First-principles data

gas-phase dissociation NHSiMe3⁺ (rearranged) → (CH3)2SiNH⁺ + CH3, parent molecule: trimethylsilylaminyl radical by ωB97M-V//ωB97X-D3(BJ) (remark: not checked against measurements) → E_diss at 0 K 4.45 eV
gas-phase dissociation MnMe(CO)2⁻ → Mn(CO)2⁻ + CH3 by ωB97M-V//ωB97X-D3(BJ) (remark: not checked against measurements; spin-contaminated; a ground state's spin is unsure) → E_diss at 0 K 2.94 eV
the gas-phase dissociation SiOF(OH)⁺ → SiF(OH)⁺ + O by ωB97M-V//ωB97X-D3(BJ) (remark: not checked against measurements) → E_diss at 0 K 4.36 eV
unimolecular decomposition Si(CF3)Cl3⁻ → Cl + Si(CF3)Cl2⁻ in vacuum by ωB97M-V//ωB97X-D3(BJ) (remark: not checked against measurements) → E_diss at 0 K 2.50 eV
gas-phase dissociation MeNO2⁻ → NO2 + CH3⁻, parent molecule: nitromethane by ωB97M-V//ωB97X-D3(BJ) (remark: not checked against measurements) → E_diss at 0 K 2.77 eV
gas-phase dissociation GaBr3(NHMe2)⁻ → GaBr2(NHMe2)⁻ + Br by ωB97M-V//ωB97X-D3(BJ) (remark: not checked against measurements) → E_diss at 0 K 2.24 eV
Ag⁻ + Cl dissociation channel of gas-phase AgCl⁻ by ωB97M-V//ωB97X-D3(BJ) (remark: not checked against measurements; unsure, as CCSD(T) disagrees) → E_diss at 0 K 3.65 eV
breakup of free SiCl2(AsH3)⁺ into the AsH3⁺ fragment ion and its neutral partner SiCl2 by ωB97M-V//ωB97X-D3(BJ) (remark: not checked against measurements) → E_diss at 0 K 1.86 eV
gas-phase dissociation AlHEt⁻ → AlH⁻ + C2H5 by ωB97M-V//ωB97X-D3(BJ) (remark: not checked against measurements) → E_diss at 0 K 2.57 eV
unimolecular decomposition of the free GeH2(CF3) cation to H + GeH(CF3)⁺ by ωB97M-V//ωB97X-D3(BJ) (remark: not checked against measurements) → E_diss at 0 K 3.31 eV
gas-phase dissociation n-C3F7I⁻ → CF3CF2CFI + F⁻, parent molecule: heptafluoro-1-iodopropane by ωB97M-V//ωB97X-D3(BJ) (remark: not checked against measurements) → E_diss at 0 K 2.96 eV
breakup of free BCl(NH2)2⁺ into the NH2⁺ fragment ion and its neutral partner BCl(NH2) by ωB97M-V//ωB97X-D3(BJ) (remark: not checked against measurements) → E_diss at 0 K 7.07 eV
the gas-phase dissociation GeCl2(NH2)2⁺ → GeCl2(NH2) + NH2⁺ by ωB97M-V//ωB97X-D3(BJ) (remark: not checked against measurements) → E_diss at 0 K 5.21 eV
formation of separated Fe(CO)4⁻ and H2O from the weakly bound fragment complex Fe(CO)4(OH2)⁻ in the gas phase by ωB97M-V//ωB97X-D3(BJ) (remark: not checked against measurements; the double hybrid and the other functionals disagree) → E_diss at 0 K 0.29 eV
gas-phase dissociation EtC≡CEt⁺ → CH3CH2CCCH2⁺ + CH3, parent molecule: 3-hexyne by ωB97M-V//ωB97X-D3(BJ) (remark: not checked against measurements) → E_diss at 0 K 1.98 eV
gas-phase dissociation BCl3(thf)⁻ (rearranged) → BCl2(thf)⁻ (rearranged) + Cl, thf: tetrahydrofuran by ωB97M-V//ωB97X-D3(BJ) (remark: not checked against measurements) → E_diss at 0 K 5.32 eV
the gas-phase dissociation NMe2⁺ → NMe⁺ (rearranged) + CH3, parent molecule: dimethylaminyl radical by ωB97M-V//ωB97X-D3(BJ) (remark: not checked against measurements; a ground state's spin is unsure; the ion is taken intact, though it has a lower isomer) → E_diss at 0 K 1.82 eV
unimolecular decomposition NbOCl⁻ → O + NbCl⁻ in vacuum by ωB97M-V//ωB97X-D3(BJ) (remark: not checked against measurements; a ground state's spin is unsure) → E_diss at 0 K 8.02 eV
gas-phase dissociation (CF3)2C=CH2⁺ → CF3C(CF2)CH2⁺ + F, parent molecule: hexafluoroisobutene by ωB97M-V//ωB97X-D3(BJ) (remark: not checked against measurements) → E_diss at 0 K 1.62 eV
the gas-phase dissociation Ru(allyl)(cod)⁻ → Ru(allyl)⁻ + cod, cod: 1,5-cyclooctadiene by ωB97M-V//ωB97X-D3(BJ) (remark: not checked against measurements; a ground state's spin is unsure; spin-contaminated; lacks the spin-orbit correction) → E_diss at 0 K 3.79 eV
the gas-phase dissociation GeH3Br⁻ → GeH3 + Br⁻ by ωB97M-V//ωB97X-D3(BJ) (remark: not checked against measurements) → E_diss at 0 K 0.60 eV
the gas-phase dissociation Mg(SH)2⁺ → Mg(SH)⁺ + SH by ωB97M-V//ωB97X-D3(BJ) (remark: not checked against measurements) → E_diss at 0 K 1.48 eV
gas-phase dissociation GaF3(OMe2)⁺ (in loosely held pieces) → GaF2(OMe2) + F⁺ by ωB97M-V//ωB97X-D3(BJ) (remark: not checked against measurements) → E_diss at 0 K 12.29 eV
the gas-phase dissociation MoFCl⁻ → MoCl⁻ + F by ωB97M-V//ωB97X-D3(BJ) (remark: not checked against measurements; a ground state's spin is unsure) → E_diss at 0 K 5.82 eV